amorphous Al₂O₃ surface with OH at an areal density of 7.2 nm⁻², surface O atom (bonded to H and Al, and to Nb of the adsorbate; 0.5 Å below the adsorbate-free surface's top heavy atom) beside intact adsorbed NbCl5, adsorbed at an areal density of 0.90/nm²
functional: r2SCAN+rVV10
remark: one small patch, and a learned potential made the glass; the surface is metastable, as it has a lower form
O–H bond length: 0.96 angstrom
O–Al bond length: 1.91 angstrom
oxygen–niobium bond distance to the adsorbate: 2.12 angstrom

α-cristobalite SiO2(101) with 4.9 single silanols per nm², surface O atom (bonded to H, and to Xe of the adsorbate; accepting an H bond from O, donating an H bond to O; 1.4 Å above the adsorbate-free surface's top heavy atom) beside reacted XeF2 (split into FHOXe (with OH from the slab, with no bond to the surface) and F (on Si)), coverage 0.61 per nm²
functional: r2SCAN+rVV10
remark: other products may be lower
O–H bond length: 0.98 angstrom
oxygen–xenon bond distance to the adsorbate: 2.08 angstrom
H···A contact length of the donated hydrogen bond (A = O): 1.95 angstrom
H···A contact length of the accepted hydrogen bond (D = O): 1.69 angstrom

clean monoclinic HfO₂(1̄11) surface, surface O atom (bonded to H and 2 Hf; 0.1 Å above the adsorbate-free surface's top heavy atom) beside reacted hexafluoroacetylacetone (enol) (split into C5HF6O2 (on Hf) and H (on O)), adsorbed at an areal density of 0.76/nm²
functional: r2SCAN+rVV10
remark: other products may be lower
O–H bond length: 0.96 angstrom
minimum O–Hf bond length: 2.16 angstrom
longest O–Hf bond: 2.20 angstrom